Computed values

PBEsol on HSE06 geometries gives interstitial Fe in monoclinic HfO2 (space group P21/c) (charge +2, spin 2, about Ci symmetry, nucleus: O with 1 Fe at 1.94 Å and 3 Hf at 2.16 to 2.21 Å, 1.94 Å from the atom with the most spin, mean of 2 alike) an isotropic ¹⁷O hyperfine coupling a of -10.6 MHz, an axial ¹⁷O hyperfine coupling b (A∥ = a + 2b) of -1.38 MHz, a quadrupole coupling eQVzz/h of ¹⁷O of 1.73 MHz and a net spin on the atom (in its Voronoi cell) of 0.134 electrons.
r²SCAN on HSE06 geometries gives Zr on Si's site next to interstitial H in alpha-quartz SiO2 (space group P3221) (charge 0, spin 1/2, about C1 symmetry, nucleus: O with 2 Si at 1.61 Å, 3.72 Å from the atom with the most spin) (remark: this charge is never the stable one; in a test radical the isotropic part was over 25% off the all-electron value) an isotropic ¹⁷O hyperfine coupling a of -29.6 MHz and an axial ¹⁷O hyperfine coupling b (A∥ = a + 2b) of -4.27 MHz.
r²SCAN on HSE06 geometries predicts that P on Al's site in α-Al2O3 (space group R-3c) (charge +1, spin 1/2, about C3 symmetry, nucleus: O with 3 Al at 1.81 to 1.94 Å, 2.23 Å from the atom with the most spin, mean of 3 alike) (remark: this charge is never the stable one; in a test radical the isotropic part was over 25% off the all-electron value) has an isotropic ¹⁷O hyperfine coupling a of -75.7 MHz and an axial ¹⁷O hyperfine coupling b (A∥ = a + 2b) of -17.2 MHz.